Calculated properties

compound & system & theory & remark & result \\
\hline
gaseous SbCl2(OMe)⁻ & doublet, anion of: dichloro(methoxo)antimony & ωB97X-D3(BJ) & - & zero-point energy 1.172 eV; lowest harmonic vibrational frequency 33 cm⁻¹; harmonic wavenumber of the highest-frequency mode 3071 cm⁻¹ \\
gaseous ZrCl2(NH2)⁺ & singlet, cation of: amidodichlorozirconium & ωB97X-D3(BJ) & - & zero-point energy 0.760 eV; lowest harmonic vibrational frequency 77 cm⁻¹; harmonic wavenumber of the highest-frequency mode 3588 cm⁻¹ \\
gaseous SiMe2(NCO)⁻ & singlet, anion of: (isocyanato)dimethylsilicon & ωB97X-D3(BJ) & - & zero-point energy 2.337 eV \\
gaseous AlFBr2⁺ & doublet, cation of: dibromofluoroaluminium & ωB97X-D3(BJ) & - & zero-point energy 0.131 eV \\
gaseous Hf(CH2SiMe3)Cl3 & name: trichloro(trimethylsilylmethyl)hafnium & ωB97X-D3(BJ) & - & zero-point energy 3.841 eV \\
gaseous InHCl & name: chlorohydridoindium & ωB97X-D3(BJ) & - & zero-point energy 0.150 eV \\
gaseous MoCl2(NCMe)⁻ & quartet, anion of: (acetonitrile)dichloromolybdenum & ωB97X-D3(BJ) & a ground state's spin is unsure & zero-point energy 1.321 eV \\
gaseous Pt(O2CH)2⁺ & doublet, cation of: bis(formato)platinum & ωB97X-D3(BJ) & - & zero-point energy 1.322 eV \\